Simulation summary

## Rh–ring bond cleavage in adsorbed Rh(cyclo[CCHCHCHCH]) on Rh(111), giving Rh* and cyclo[CCHCHCHCH]*
RPBE//rev-vdW-DF2 results
activation barrier relative to the adsorbed reactant: 0.88 eV

## dissociation of adsorbed RuCl2(CO) into adsorbed RuCl2 and CO on the Al-terminated RuAl(100) surface
r²SCAN+rVV10//rev-vdW-DF2 results
remark: the same calculation in rev-vdW-DF2 missed its lab check; the saddle has no imaginary mode on a rigid slab
activation barrier relative to the adsorbed reactant: 2.21 eV

## reaction Ta((CH3)3CN)(N(CH3)2)(NH)* → Ta((CH3)3CN)(N(CH3)2)N* + H* on N-terminated ε-TaN(10-11)
rev-vdW-DF2 results
remark: this method missed its lab check
activation barrier relative to the adsorbed reactant: 1.02 eV

## the reaction SiICH3* → SiCH3* + I* on Si-terminated NbSi2(10-12)
r²SCAN+rVV10//rev-vdW-DF2 results
remark: the same calculation in rev-vdW-DF2 missed its lab check
activation barrier relative to the adsorbed reactant: 0.04 eV

## elementary step CH3CH2CH2C* + * → CH3CH2CHC* + H* on Mo(110)
r²SCAN+rVV10//rev-vdW-DF2 results
remark: the same calculation in rev-vdW-DF2 missed its lab check
activation barrier relative to the adsorbed reactant: 0.41 eV

## the reaction Ti(C2H5)CpCl2* → Ti(C2H4)CpCl2* + H* on Al-terminated γ-TiAl(110)
RPBE//rev-vdW-DF2 results
remark: may include the slab's own magnetism; the barrier may be too low, as DFT didn't follow the whole path; the barrier may be far too high, as the path may not begin at the reactant's lowest pose
activation barrier relative to the adsorbed reactant: 0.91 eV

## the reaction NH2N* → NHN* + H* on Cu(111)
rev-vdW-DF2 results
remark: this method missed its lab check
activation barrier relative to the adsorbed reactant: 1.29 eV

## bond scission in Mo(OH)Cl* to give MoCl* and OH* on a β-Mo2N(001) slab terminated by Mo and N atoms
rev-vdW-DF2 results
remark: this method missed its lab check
activation barrier relative to the adsorbed reactant: 1.12 eV

## reaction TiF* → Ti* + F* on Si/Ti-terminated C54-TiSi2(131) (axes a < b < c)
r²SCAN+rVV10//rev-vdW-DF2 results
remark: the same calculation in rev-vdW-DF2 missed its lab check
activation barrier relative to the adsorbed reactant: 1.37 eV

## c-[C(C(CH3)2)CH(O)CHC(CH2)CHCH]* → c-[C(C(CH2)(CH3))CH(O)CHC(CH2)CHCH]* + H* on Ru(0001)
r²SCAN+rVV10//rev-vdW-DF2 results
remark: the same calculation in rev-vdW-DF2 missed its lab check; the top lies below the separated reactants or products
activation barrier relative to the adsorbed reactant: -0.09 eV

## reaction Si3H8* → SiH3SiH2* + SiH3* on Si-terminated tetragonal MoSi2(112) precovered with 16.9 Si per nm², 1.24 nm² cell
r²SCAN+rVV10//rev-vdW-DF2 results
remark: the same calculation in rev-vdW-DF2 missed its lab check on clean surfaces' barriers; the surface itself rearranges; the layer rearranges into a lower form than its reference; the layer has a lower arrangement that the search missed; counts from the reactant's rearranged layer
activation barrier relative to the adsorbed reactant: 0.72 eV
E_a,rev (from separately adsorbed products): 2.34 eV

## CH3CC* → CH2CC* + H* on Al/Ni-terminated NiAl(110)
RPBE//rev-vdW-DF2 results
activation barrier relative to the adsorbed reactant: 1.53 eV